First-principles data

At the B3LYP-D4/C-PCM with 12 explicit outer waters level, the aqueous [Cu(C<sub>10</sub>H<sub>12</sub>N<sub>2</sub>O<sub>8</sub>)(H<sub>2</sub>O)]³⁻ ion (tetrahedral, singlet, ligand bound by 2 amine N and 1 carboxyl O; ligand, in any protonation state: ethylenediaminetetraacetate) shows an average Cu–O(carboxyl) bond length of 2.130 Å, a ⟨r(Cu–N_amine)⟩ of 2.210 Å, a mean Cu–O(aqua) distance of 2.132 Å, a number of H-bonds donated by the solute to the outer waters of 0.00 and a number of H-bonds accepted from outer-shell waters of 13. At the r2SCAN-D4//ωB97X-D3(BJ) level, the gas-phase dissociative electron attachment e⁻ + ZrCl3(NHMe) → ZrCl2(NHMe) + Cl⁻ (remark: not checked against measurements) shows a thermodynamic threshold (T = 0 K) of 1.44 eV.